formula	space group	system	theory	remark	result	measured
ZnTi₄Sr	#164	-	r2SCAN+rVV10	-	bulk elastic modulus 41 GPa	-
W₈PdO₂₃	#1	-	HSE06	-	ρ_calc 7.20 g/cm³	-
Zn4N2ClF	I-42m	-	r2SCAN+rVV10	-	volume per atom 14.3 Å³/atom	-
CaLiAs	#189	interstitial hydrogen atom (Hᵢ)	the study of a defect (r2SCAN+rVV10, against HSE06's band edges)	-	ΔHf of the defect at EF = E_VBM + Eg/2 in its most favorable growth limit 1.21 eV	-
SnHfPtSr₃O₉	#14	-	HSE06	-	calculated VBM–CBM gap 3.01 eV	-
ScCu₁₂Bi₁₀GdSr₁₂S₃₆	#6	-	r2SCAN	-	heat of formation -1.19 eV atom⁻¹	-
alpha-calcium nitride	-	neutral missing nitrogen atom (v(N))	r2SCAN	unsure	change in net spin moment caused by a single vacancy 0.00 μ_B	-
Ir3Si	I4/mcm	-	PBEsol	-	bulk elastic modulus 329 GPa	-
D022 niobium trialuminide	-	-	HSE06	-	calculated VBM–CBM gap 0.00 eV	NbAl3 (phase not stated): band gap 0 eV (metallic, no gap)
Sc3O4F	Cc	-	r2SCAN	-	calculated VBM–CBM gap 4.41 eV	-
Mo₂Th₇O₁₆	#139	-	r2SCAN	-	ρ_calc 9.50 g/cm³; E_coh 7.61 eV atom⁻¹	-
MoZr₄Ge₃	#140	-	r2SCAN	-	ρ_calc 7.63 g/cm³; energy relative to competing phases 49 meV per atom; E_coh 5.76 eV atom⁻¹; DOS at the Fermi level 0.40 per eV per atom	-